First-principles data

Nb1 Ru6 Si4 W1 (I4/mmm, #139) by SevenNet-l3i5 (machine-learned potential) → incompressibility 243 GPa